Computed values

PBEsol gives Sb at the Σ5 (310)[001] symmetric tilt grain boundary in fcc Cu (one solute atom per 0.81 nm²) (remark: only its sign in r2SCAN was checked against measurements) a Rice-Wang change in the work of separation per solute atom (negative if embrittling) (solute left where the cleavage finds it) of -0.74 eV.